First-principles data

Q: What does r²SCAN give for Ba2UO2(PO4)2 [C2/m] (remark: elastically unstable)?
A: The elastic constant (C11) is 106 GPa, the elastic constant (C12) is 34.9 GPa, the elastic constant (C13) is 33.4 GPa, the elastic constant (C22) is 101 GPa, the elastic constant (C23) is 23.5 GPa and the elastic constant (C33) is 71.4 GPa.

Task: estimate the r²SCAN+rVV10 result for CdTeBr6 [C2/m].
Answer: volume 31.2 Å³/atom

Q: What does r²SCAN+rVV10 give for Rb3Y2CrSe6 [C2/m]?
A: The nearest neighbours (Cr–Se) is 2.64 Å, the nearest neighbours (Y–Se) is 2.86 Å and the nearest neighbours (Rb–Se) is 3.34 Å.

Task: estimate the r²SCAN+rVV10 result for Sr2CaAg3Bi4 [P-4m2].
Answer: plasma frequency 3.90 eV, rms Fermi velocity 11.6 ×10⁵ m/s, resistivity times mean free path 40.3 ×10⁻¹⁶ Ω m², lowest plasma frequency 0.96 eV, highest plasma frequency 4.73 eV and resistivity times mean free path along best axis 27.9 ×10⁻¹⁶ Ω m²

Task: estimate the r²SCAN result for Ti3Cu4Ge2 [P-62m] (remark: metallic, and in good metals electrons carry most of the heat).
Answer: bulk over shear modulus 1.96, longitudinal sound speed 5.98 km/s, transverse sound speed 3.30 km/s, mean sound speed 3.68 km/s, Debye temperature 454 K and minimum lattice thermal conductivity 1.2 W/(m K)

Q: What does r²SCAN+rVV10 give for C8H24FeN2Se10Sn4 [I-4]?
A: The net moment is 0.08 μB/atom.

Task: estimate the r²SCAN+rVV10 shifted to the HSE06 gap result for C10H15N9Zn [P-1].
Answer: refractive index at long wavelengths 1.79, electronic permittivity 3.19, refractive index at 589 nm 1.84, birefringence at long wavelengths 0.336, birefringence at 589 nm 0.377 and Abbe number 18

Task: estimate the r²SCAN + SOC result for K4P2S6·4H2O [P2_1/c].
Answer: valence spin splitting 0.00 meV, valence spin splitting coefficient α 0.00 eV Å, conduction spin splitting 0.00 meV and conduction spin splitting coefficient α 0.00 eV Å

Task: estimate the r²SCAN+rVV10 result for CsKSiSe2S [C2/m].
Answer: hole mass (along b) 3.1 m_e, hole mass (at 11° from the normal to the bc plane) 3.2 m_e and hole mass (at 11° from c) 5.6 m_e

Q: What does r²SCAN+rVV10 give for C3H10NBr [P2_1/m]?
A: The energy of formation is -0.27 eV/atom.

Task: estimate the r²SCAN+U+rVV10 shifted to the HSE06 gap result for CdFe2Br8 [C2/m].
Answer: refractive index at 589 nm (along b) 2.06, refractive index at 589 nm (at 12° from c) 2.20 and refractive index at 589 nm (at 16° from a) 2.29

Task: estimate the r²SCAN result for YTa2Pd9 [P4/mmm].
Answer: states at the Fermi level 0.83 per eV per atom

Task: estimate the r²SCAN result for Sr3Ni6Sb4P2 [Immm].
Answer: mean Bader charge (Sr) 1.38 e, mean Bader charge (Ni) -0.18 e, mean Bader charge (Sb) -0.46 e and mean Bader charge (P) -0.62 e

Task: estimate the r²SCAN result for La6Mg2Ag [C2/m].
Answer: mean Bader charge (La) 0.24 e, mean Bader charge (Mg) 0.26 e and mean Bader charge (Ag) -1.99 e

Q: What does r²SCAN give for LaZn2P2 [P-3m1]?
A: The interband ε2 (3 eV) is 14 and the interband ε2 (5 eV) is 14.

Task: estimate the r²SCAN+rVV10 shifted to the HSE06 gap result for CsZnGaAs2 [C2/m].
Answer: refractive index at long wavelengths 2.98, electronic permittivity 8.88, refractive index at 589 nm 3.45, birefringence at long wavelengths 0.284, birefringence at 589 nm 0.615 and onset of direct absorption at 1 per μm 1.22 eV

Task: estimate the r²SCAN result for Sc4GaSiO [Cmcm].
Answer: mean Bader basin volume (Sc) 12.0 Å³, mean Bader basin volume (Ga) 33.5 Å³, mean Bader basin volume (Si) 34.0 Å³ and mean Bader basin volume (O) 11.6 Å³

Q: What does r²SCAN+U give for PtCrO2 [R-3m]?
A: The states at Fermi level with spin-orbit coupling is 0.11 per eV per atom.

Q: What does r²SCAN+U give for K3CaPu2O9 [Cm]?
A: The net spin moment (with spin-orbit coupling) is 0.91 μB per formula unit.

Task: estimate the r²SCAN+rVV10 result for Cs2K3TlCl6 [C2/m].
Answer: volume 34.1 Å³/atom

Q: What does r²SCAN give for La4Co2Sn5 [C2/m]?
A: The mean Bader basin volume (La) is 25.2 Å³, the mean Bader basin volume (Co) is 16.9 Å³ and the mean Bader basin volume (Sn) is 32.1 Å³.

Q: What does r²SCAN give for Cu2In2O5 [P2/c]?
A: The energy of formation is -1.35 eV/atom.

Q: What does r²SCAN give for Tl2Ag2NpS4 [C2/m]?
A: The site moments (Np) is 2.99 μB.

Task: estimate the r²SCAN result for YZn10Ga2 [Fmmm].
Answer: unscreened plasma energy of free electrons 5.51 eV, least unscreened plasma energy over polarisations 4.92 eV, lowest plasmon 12.87 eV, plasmonic quality −ε1/ε2 at 633 nm 0.25, sunlight absorbed by an opaque piece 28 % and daylight through a 10 nm film 9 %